1. gas-phase dissociation Hdmap → CH3CH(CH2)OH + NMe2, parent molecule: 1-dimethylamino-2-propanol: B2GP-PLYP-D3(BJ)//ωB97X-D3(BJ) (remark: not checked against measurements) bond dissociation energy at 0 K 3.36 eV
2. Dy2O3 (space group Ia-3), C on O's site: DFT-HSE06 distance from the C atom to its nearest neighbour, O (charge +4) 1.30 Å, displacement of the C atom from the lattice site (charge +4) 2.23 Å, distance from the C atom to its nearest neighbour, O (charge +3) 1.40 Å, displacement of the C atom from the lattice site (charge +3) 2.18 Å, distance from the C atom to its nearest neighbour, O (charge +2) 1.33 Å, displacement of the C atom from the lattice site (charge +2) 1.24 Å